Computed values

Task: estimate the r2SCAN meta-GGA result for the (001) surface of Ca4Ir in I41/amd (6.1 Å film).
Answer: N(E) within ~0.4 eV of E<sub>F</sub> 0.652 states/eV per atom

Q: What does optB88-vdW give for Sn substituting for Ag in hcp Ag in P63/mmc (1 in 36) (remark: doubtful)?
A: The N(E) within ~0.4 eV of E<sub>F</sub> is 0.265 states/eV per atom.

Task: estimate the vdW-DF2 result for Ti<sub>3</sub>Nb<sub>2</sub>Ru<sub>6</sub>Al in Pmm2 (remark: doubtful: the average over energy may be far from the value at the Fermi level itself, and can even change the other way).
Answer: N(E) within ~0.4 eV of E<sub>F</sub> 0.570 states/eV per atom

Q: What does SG4 give for gallium-site copper (Cu<sub>Ga</sub>) in BaAu<sub>2</sub>GaGe in Cmme (sublattice concentration 1/6)?
A: The N(E) within ~0.4 eV of E<sub>F</sub> is 0.509 states/eV per atom.

Task: estimate the optB88-vdW result for magnesium-site tin (Sn<sub>Mg</sub>) in MgRuIrGe in F-43m (sublattice concentration 1/8).
Answer: N(E) within ~0.4 eV of E<sub>F</sub> 0.309 states/eV per atom

Q: What does vdW-DF3-opt2 give for CaYIr<sub>4</sub> in F-43m?
A: The N(E) within ~0.4 eV of E<sub>F</sub> is 0.791 states/eV per atom.

Task: estimate the r2SCAN+rVV10 result for NiAl<sub>2</sub>O<sub>4</sub> spinel (remark: doubtful: the cells may be in different spin or electronic states, so their differences needn't come from the stated change).
Answer: N(E) within ~0.4 eV of E<sub>F</sub> 0.428 states/eV per atom and largest single-site spin moment (m<sub>max</sub>) 1.629 μ_B

Q: What does r2SCAN meta-GGA give for a neutral iridium-on-gallium antisite (Ir<sub>Ga</sub>) (next to 6 Ga and 8 Ir) in HfIr<sub>6</sub>Ga<sub>5</sub> in Immm (supercell size: 24 atoms)?
A: The N(E) within ~0.4 eV of E<sub>F</sub> is 0.318 states/eV per atom.

Q: What does AM05 give for nitrogen-site boron (B<sub>N</sub>) (next to 3 Hf and 3 Zr) in HfZrNbN<sub>2</sub> in R3m (x_B = 25%)?
A: The N(E) within ~0.4 eV of E<sub>F</sub> is 0.487 states/eV per atom.

Q: What does r2SCAN meta-GGA give for Re substituting for W in W4Mo5 in I4/mmm (1 in 12)?
A: The N(E) within ~0.4 eV of E<sub>F</sub> is 0.562 states/eV per atom.

Task: estimate the DFT-LDA result for Ni<sub>4</sub>Cu<sub>3</sub>Al<sub>7</sub> in Amm2.
Answer: N(E) within ~0.4 eV of E<sub>F</sub> 0.271 states/eV per atom

Q: What does GGA-PBEsol give for Nb12Mo3W in I4/mmm?
A: The N(E) within ~0.4 eV of E<sub>F</sub> is 1.090 states/eV per atom and the ΔH<sub>mix</sub> relative to Nb<sub>3</sub>Mo (P4/mmm) and Nb<sub>3</sub>W (P4/mmm) is -0.303 meV/atom.

Task: estimate the r2SCAN meta-GGA result for BaNi<sub>3</sub>Zn<sub>2</sub> in P6/mmm.
Answer: N(E) within ~0.4 eV of E<sub>F</sub> 0.480 states/eV per atom

Task: estimate the r2SCAN+SOC result for palladium-site silver (Ag<sub>Pd</sub>) (14-fold site) in Mg<sub>2</sub>Pd<sub>5</sub>P<sub>2</sub> in P4/mmm (sublattice concentration 1/20).
Answer: N(E) within ~0.4 eV of E<sub>F</sub> 0.218 states/eV per atom

Q: What does r2SCAN+rVV10 give for Pt<sub>2</sub>SbSe<sub>3</sub> in P-3?
A: The N(E) within ~0.4 eV of E<sub>F</sub> is 0.372 states/eV per atom.

Q: What does r2SCAN meta-GGA give for sulfur-site selenium (Se<sub>S</sub>) (site 1 of 3) in a sheet of FeNb<sub>2</sub>S<sub>6</sub> (sublattice concentration 1/18)?
A: The N(E) within ~0.4 eV of E<sub>F</sub> is 0.201 states/eV per atom, the spin polarisation of the electronic states near the Fermi level is -17.76 %, the net μ<sub>spin</sub> per cell is 7.424 μ_B and the largest single-site spin moment (m<sub>max</sub>) is 2.549 μ_B.

Task: estimate the SG4 result for Cu<sub>2</sub>C<sub>3</sub>S<sub>3</sub> in P-1.
Answer: N(E) within ~0.4 eV of E<sub>F</sub> 0.215 states/eV per atom

Q: What does DFT-LDA give for In substituting for Al in Sc2AlN in P63/mmc (1 in 8)?
A: The N(E) within ~0.4 eV of E<sub>F</sub> is 0.587 states/eV per atom.

Q: What does MS-B86bl give for Au substituting for Cu (site 3 of 4) in NiCu3 in R-3m (16.7% Au)?
A: The N(E) within ~0.4 eV of E<sub>F</sub> is 0.691 states/eV per atom.

Q: What does GGA-PBEsol give for Ta<sub>5</sub>Nb<sub>4</sub> in Fmmm?
A: The N(E) within ~0.4 eV of E<sub>F</sub> is 1.347 states/eV per atom.

Task: estimate the GGA-PBEsol result for a neutral titanium self-interstitial (Ti<sub>i</sub>) in TiVInC in P6<sub>3</sub>mc (supercell size: 32 atoms).
Answer: N(E) within ~0.4 eV of E<sub>F</sub> 0.578 states/eV per atom

Task: estimate the HISS result for Sr<sub>2</sub>Cu<sub>4</sub>AsSb<sub>3</sub> in P-4m2.
Answer: N(E) within ~0.4 eV of E<sub>F</sub> 0.238 states/eV per atom

Task: estimate the r2SCAN meta-GGA result for Ta2W3 in P4/mmm.
Answer: N(E) within ~0.4 eV of E<sub>F</sub> 0.581 states/eV per atom

Task: estimate the r2SCAN-L result for Er<sub>3</sub>GaO in Pm-3m (remark: doubtful: the average over energy may be far from the value at the Fermi level itself, and can even change the other way).
Answer: N(E) within ~0.4 eV of E<sub>F</sub> 1.148 states/eV per atom